DFT results

At the G₀W₀@r2SCAN (with r2SCAN's spin-orbit coupling added) level, barium bismuth niobium oxide (Ba$_{2}$BiNbO$_{6}$) (R$\bar{3}$, #148) shows a calculated least direct gap by G0W0 with spin-orbit coupling of 3.10 eV and a calculated excess of the least direct gap over the band gap by G0W0 with spin-orbit coupling of 0.04 eV. According to G₀W₀@r2SCAN (with r2SCAN's spin-orbit coupling added), LHO (La$_{2}$Hf$_{2}$O$_{7}$) (Cmc2$_{1}$, #36) has a calculated least direct gap by G0W0 with spin-orbit coupling of 6.75 eV and a calculated excess of the least direct gap over the band gap by G0W0 with spin-orbit coupling of 0.00 eV. According to G₀W₀@r2SCAN (with r2SCAN's spin-orbit coupling added), In$_{4}$AsP$_{3}$ (Amm2, #38) has a calculated least direct gap by G0W0 with spin-orbit coupling of 1.07 eV and a calculated excess of the least direct gap over the band gap by G0W0 with spin-orbit coupling of 0.00 eV. At the G₀W₀@r2SCAN (with r2SCAN's spin-orbit coupling added) level, Ca2SnSe4 (Cmmm) shows a calculated least direct gap by G0W0 with spin-orbit coupling of 1.62 eV and a calculated excess of the least direct gap over the band gap by G0W0 with spin-orbit coupling of 0.00 eV. According to G₀W₀@r2SCAN (with r2SCAN's spin-orbit coupling added), beta-gallium mononitride has a calculated least direct gap by G0W0 with spin-orbit coupling of 3.29 eV and a calculated excess of the least direct gap over the band gap by G0W0 with spin-orbit coupling of 0.00 eV. At the G₀W₀@r2SCAN (with r2SCAN's spin-orbit coupling added) level, SnGa$_{2}$GeSe$_{6}$ (Fdd2, #43) shows a calculated least direct gap by G0W0 with spin-orbit coupling of 1.64 eV and a calculated excess of the least direct gap over the band gap by G0W0 with spin-orbit coupling of 0.00 eV. At the G₀W₀@r2SCAN (with r2SCAN's spin-orbit coupling added) level, Zn$_{2}$Ge$_{2}$Sb$_{3}$P (C2, #5) shows a calculated least direct gap by G0W0 with spin-orbit coupling of 0.63 eV and a calculated excess of the least direct gap over the band gap by G0W0 with spin-orbit coupling of 0.00 eV. At the G₀W₀@r2SCAN (with r2SCAN's spin-orbit coupling added) level, CdGaAlTe4 (I-4) shows a calculated least direct gap by G0W0 with spin-orbit coupling of 2.13 eV and a calculated excess of the least direct gap over the band gap by G0W0 with spin-orbit coupling of 0.00 eV. At the G₀W₀@r2SCAN (with r2SCAN's spin-orbit coupling added) level, SrCd2As2 (P-3m1) shows a calculated least direct gap by G0W0 with spin-orbit coupling of 0.91 eV and a calculated excess of the least direct gap over the band gap by G0W0 with spin-orbit coupling of 0.00 eV. According to G₀W₀@r2SCAN (with r2SCAN's spin-orbit coupling added), Mg2Cd2TeSe3 (C2) has a calculated least direct gap by G0W0 with spin-orbit coupling of 2.79 eV and a calculated excess of the least direct gap over the band gap by G0W0 with spin-orbit coupling of 0.00 eV. According to G₀W₀@r2SCAN (with r2SCAN's spin-orbit coupling added), zinc-blende boron monoarsenide has a calculated least direct gap by G0W0 with spin-orbit coupling of 4.10 eV and a calculated excess of the least direct gap over the band gap by G0W0 with spin-orbit coupling of 2.10 eV. According to G₀W₀@r2SCAN (with r2SCAN's spin-orbit coupling added), Cd3Te2Se (P3m1) has a calculated least direct gap by G0W0 with spin-orbit coupling of 1.08 eV and a calculated excess of the least direct gap over the band gap by G0W0 with spin-orbit coupling of 0.00 eV. According to G₀W₀@r2SCAN (with r2SCAN's spin-orbit coupling added), Cd$_{2}$Ge$_{2}$AsP$_{3}$ (C2, #5) has a calculated least direct gap by G0W0 with spin-orbit coupling of 1.32 eV and a calculated excess of the least direct gap over the band gap by G0W0 with spin-orbit coupling of 0.00 eV. At the G₀W₀@r2SCAN (with r2SCAN's spin-orbit coupling added) level, In2Ga4O9 (P-1) shows a calculated least direct gap by G0W0 with spin-orbit coupling of 4.25 eV and a calculated excess of the least direct gap over the band gap by G0W0 with spin-orbit coupling of 0.06 eV. According to G₀W₀@r2SCAN, PON$_{9}$ (P2$_{1}$/c, #14) has a calculated least direct gap by G0W0 with spin-orbit coupling of 7.89 eV and a calculated excess of the least direct gap over the band gap by G0W0 with spin-orbit coupling of 0.02 eV. According to G₀W₀@r2SCAN (with r2SCAN's spin-orbit coupling added), TlLiHPO$_{3}$ (C2, #5) has a calculated least direct gap by G0W0 with spin-orbit coupling of 6.31 eV and a calculated excess of the least direct gap over the band gap by G0W0 with spin-orbit coupling of 0.15 eV. At the G₀W₀@r2SCAN (with r2SCAN's spin-orbit coupling added) level, Y2SeS2 (Pnma) shows a calculated least direct gap by G0W0 with spin-orbit coupling of 1.74 eV and a calculated excess of the least direct gap over the band gap by G0W0 with spin-orbit coupling of 0.00 eV. According to G₀W₀@r2SCAN (with r2SCAN's spin-orbit coupling added), thallium gallium ditelluride (TlGaTe$_{2}$) (I4/mcm, #140) has a calculated least direct gap by G0W0 with spin-orbit coupling of 1.17 eV and a calculated excess of the least direct gap over the band gap by G0W0 with spin-orbit coupling of 0.00 eV. At the G₀W₀@r2SCAN (with r2SCAN's spin-orbit coupling added) level, HgCd4Te5 (R3m) shows a calculated least direct gap by G0W0 with spin-orbit coupling of 0.86 eV and a calculated excess of the least direct gap over the band gap by G0W0 with spin-orbit coupling of 0.00 eV. At the G₀W₀@r2SCAN (with r2SCAN's spin-orbit coupling added) level, BiSb$_{3}$Se$_{6}$ (P2$_{1}$/m, #11) shows a calculated least direct gap by G0W0 with spin-orbit coupling of 0.87 eV and a calculated excess of the least direct gap over the band gap by G0W0 with spin-orbit coupling of 0.21 eV. According to G₀W₀@r2SCAN, C$_{4}$S$_{2}$F$_{12}$ (P2$_{1}$/c, #14) has a calculated least direct gap by G0W0 with spin-orbit coupling of 8.13 eV and a calculated excess of the least direct gap over the band gap by G0W0 with spin-orbit coupling of 0.01 eV. According to G₀W₀@r2SCAN (with r2SCAN's spin-orbit coupling added), m-lithium zirconium oxide has a calculated least direct gap by G0W0 with spin-orbit coupling of 6.39 eV and a calculated excess of the least direct gap over the band gap by G0W0 with spin-orbit coupling of 0.00 eV. At the G₀W₀@r2SCAN (with r2SCAN's spin-orbit coupling added) level, bismuth metasilicate (Bi$_{2}$SiO$_{5}$) (Cmc2$_{1}$, #36) shows a calculated least direct gap by G0W0 with spin-orbit coupling of 4.22 eV and a calculated excess of the least direct gap over the band gap by G0W0 with spin-orbit coupling of 0.05 eV. According to G₀W₀@r2SCAN (with r2SCAN's spin-orbit coupling added), Ba2SrWO6 (C2/m) has a calculated least direct gap by G0W0 with spin-orbit coupling of 4.90 eV and a calculated excess of the least direct gap over the band gap by G0W0 with spin-orbit coupling of 0.13 eV.